{"formula": "CsKS", "sg": "P4/nmm", "case": "neutral K vacancy, 24-atom cell", "xc": "HSE06", "remark": "doubtful: the run may have ended in a false, metastable or unconverged electronic or spin state", "theoretical E_LUMO − E_HOMO [eV]": 0.000}
{"formula": "In₂Al₄N₃P₃", "sg": "P3m1, No. 156", "case": "Ge(Al) defect (site 4 of 4), site fraction 1/12", "xc": "HSE06", "theoretical E_LUMO − E_HOMO [eV]": 0.000}
{"formula": "In₆ReSe₇ (indium rhenium selenide)", "sg": "P1, No. 1", "case": "pair in the far arrangement", "xc": "rVV10", "theoretical E_LUMO − E_HOMO [eV]": 0.000}
{"formula": "AgIn₃As₂S₂", "sg": "P4̄m2, No. 115", "case": "P(As) defect, site fraction 1/8", "xc": "vdW-DF-C09", "theoretical E_LUMO − E_HOMO [eV]": 0.000}
{"formula": "InGa2AlSb4", "sg": "I-42m", "case": "neutral H interstitial, 32-atom cell", "xc": "PBEsol", "theoretical E_LUMO − E_HOMO [eV]": 0.000}
{"formula": "TaTe₄ (tantalum telluride)", "sg": "C2/c, No. 15", "case": "Mn(Ta) defect, site fraction 1/6", "xc": "HSE06", "remark": "doubtful: the moment doesn't fit the electron count, so bands are partly filled on this k-mesh", "theoretical E_LUMO − E_HOMO [eV]": 0.000, "net spin magnetic moment per cell [Bohr magnetons]": 5, "highest spin magnetic moment among all atomic sites [Bohr magnetons]": 4.239}
{"formula": "orthorhombic KIO2F2", "sg": "Pca2_1, orthorhombic", "case": "I-site Ir, substitution level 1/4", "xc": "HSE06", "theoretical E_LUMO − E_HOMO [eV]": 1.697, "net spin magnetic moment per cell [Bohr magnetons]": 2, "highest spin magnetic moment among all atomic sites [Bohr magnetons]": 0.783}
{"formula": "ordered In₀.₆Al₀.₄Sb", "sg": "R3m, No. 160", "case": "Si(Al) defect (site 2 of 2), site fraction 1/8", "xc": "HSE06", "theoretical E_LUMO − E_HOMO [eV]": 0.000}
{"formula": "Na₂NbVS₄ (sodium niobium vanadium sulfide)", "sg": "P6̄m2, No. 187", "case": "Ti(V) defect, site fraction 1/4", "xc": "HSE06", "remark": "doubtful: the k-mesh, or the interpolation on it, may be too coarse", "theoretical E_LUMO − E_HOMO [eV]": 0.000, "net spin magnetic moment per cell [Bohr magnetons]": 0.500, "highest spin magnetic moment among all atomic sites [Bohr magnetons]": 0.428}
{"formula": "GeSi₅C₅Sn", "sg": "P2, No. 3", "case": "Va(Si) (q = 0) defect (site 2 of 3), 24-atom simulation cell", "xc": "HSE06", "theoretical E_LUMO − E_HOMO [eV]": 0.000}
{"formula": "hexagonal WSi2", "sg": "P6222", "case": "Li substituting for W, 1 in 9", "xc": "BLYP", "theoretical E_LUMO − E_HOMO [eV]": 0.000}
{"formula": "wolframite-type NiMoO₄", "case": "Bi(Ni) defect, site fraction 1/4", "xc": "LDA", "remark": "not the ground state", "theoretical E_LUMO − E_HOMO [eV]": 0.000}
{"formula": "AgCuF₆ (silver copper fluoride)", "sg": "R3̄, No. 148", "xc": "PBEsol", "theoretical E_LUMO − E_HOMO [eV]": 0.144}
{"formula": "TiPdSi (titanium palladium silicide)", "sg": "Pnma, No. 62", "xc": "SG4", "theoretical E_LUMO − E_HOMO [eV]": 0.000}
{"formula": "alpha-Zn₃V₂O₈", "case": "Ge(Zn) defect (site 1 of 2), site fraction 1/6", "xc": "LDA+U", "theoretical E_LUMO − E_HOMO [eV]": 1.529}
{"formula": "Pb7SSe4Te2", "sg": "Fmm2", "case": "Al substituting for Pb (site 3 of 7), 1 in 14", "xc": "LDA", "theoretical E_LUMO − E_HOMO [eV]": 0.000}
{"formula": "ordered In₀.₇₅Al₀.₂₅As₀.₅Sb₀.₅", "sg": "P1, No. 1", "case": "Sb(In) (q = 0) defect (site 2 of 3), 32-atom simulation cell", "xc": "rev-vdW-DF2", "theoretical E_LUMO − E_HOMO [eV]": 0.000}
{"formula": "In2Al5As5Sb2", "sg": "Cm", "case": "neutral Sb vacancy (site 2 of 2), 42-atom cell", "xc": "HSE06", "theoretical E_LUMO − E_HOMO [eV]": 0.000, "highest spin magnetic moment among all atomic sites [Bohr magnetons]": 0.189}
{"formula": "kesterite Cu₂ZnSnS₄", "case": "Ru(Zn) defect, site fraction 1/5", "xc": "r2SCAN", "theoretical E_LUMO − E_HOMO [eV]": 0.000}
{"formula": "CaCu3O4", "sg": "Cmmm", "case": "S substituting for O, 25% S", "xc": "B3LYP", "theoretical E_LUMO − E_HOMO [eV]": 1.494, "net spin magnetic moment per cell [Bohr magnetons]": 1, "highest spin magnetic moment among all atomic sites [Bohr magnetons]": 0.529}
{"formula": "PtS (platinum sulfide)", "sg": "P4₂/mmc, No. 131", "case": "Mo(Pt) defect, site fraction 1/16", "xc": "r2SCAN", "remark": "doubtful: the cell's symmetry or starting geometry may have kept it from a lower structure", "theoretical E_LUMO − E_HOMO [eV]": 0.000}
{"formula": "Hg₃S₂Se", "sg": "Cc, No. 9", "xc": "HSE06", "theoretical E_LUMO − E_HOMO [eV]": 0.179}
{"formula": "Ge7Si", "sg": "P21/m", "xc": "SOGGA11", "theoretical E_LUMO − E_HOMO [eV]": 0.000}
{"formula": "K₂NaBi intermetallic", "sg": "P6₃/mmc, No. 194", "case": "Va(Bi) (q = 0) defect, 32-atom simulation cell", "xc": "PBEsol", "theoretical E_LUMO − E_HOMO [eV]": 0.000}
{"formula": "stannite Cu2HgSiTe4", "sg": "I-42m", "case": "Bi substituting for Te, 1 in 16", "xc": "GAM", "theoretical E_LUMO − E_HOMO [eV]": 0.000}
{"formula": "Pb8S3Se4Te", "sg": "P4/mmm", "case": "Br substituting for Se (site 2 of 2), 1 in 8", "xc": "rev-vdW-DF2", "theoretical E_LUMO − E_HOMO [eV]": 0.000}
{"formula": "Sc3ZnN", "sg": "Imma", "case": "neutral Zn-on-N antisite, 30-atom cell", "xc": "HSE06", "remark": "doubtful: the moment doesn't fit the electron count, so bands are partly filled on this k-mesh", "theoretical E_LUMO − E_HOMO [eV]": 0.000, "net spin magnetic moment per cell [Bohr magnetons]": 0.750, "highest spin magnetic moment among all atomic sites [Bohr magnetons]": 0.082}
{"formula": "WMo2Se2Te4", "sg": "P-6m2", "case": "Sb substituting for W, 1 in 4", "xc": "DD-r²SCANH", "theoretical E_LUMO − E_HOMO [eV]": 0.000}
{"formula": "Al₃B₃P₄As₂", "sg": "Cm, No. 8", "case": "Cd(Al) defect (site 1 of 3), site fraction 1/6", "xc": "HSE06", "theoretical E_LUMO − E_HOMO [eV]": 0.000}
{"formula": "Sr₃MoO₆ (strontium molybdenum oxide)", "sg": "R3̄, No. 148", "case": "Srᵢ (q = 0) defect, 40-atom simulation cell", "xc": "RS-DDH", "theoretical E_LUMO − E_HOMO [eV]": 2.487, "net spin magnetic moment per cell [Bohr magnetons]": 2, "highest spin magnetic moment among all atomic sites [Bohr magnetons]": 0.565}
{"formula": "RbPbAs", "sg": "P63mc", "case": "Au substituting for Pb, 1 in 8", "xc": "PBEsol0", "theoretical E_LUMO − E_HOMO [eV]": 0.000}
{"formula": "ZrGe₂O₆", "sg": "C2/c, No. 15", "case": "vanadium substitutional on Zr, site fraction 1/4", "xc": "HSE06", "theoretical E_LUMO − E_HOMO [eV]": 2.984, "net spin magnetic moment per cell [Bohr magnetons]": 1, "highest spin magnetic moment among all atomic sites [Bohr magnetons]": 0.823}